Q: What does a learned potential, on slabs that it relaxed and DFT didn't give for β-vanadium pentoxide?
A: The Wulff-averaged surface energy from slabs optimized by a machine learning interatomic potential without DFT relaxation is 0.39 J/m2, the surface area share of the dominant form in the equilibrium morphology (slabs relaxed by ML potential, not DFT) is 51 %, the flatness of the Wulff construction from slabs optimized with a machine-learned interatomic potential and not with DFT is 2.02, the equilibrium crystal shape (ECS) elongation from MLFF-relaxed slabs without DFT relaxation is 1.71 and the sphericity Ψ of the Wulff construction from slabs optimized with a machine-learned interatomic potential and not with DFT is 0.77.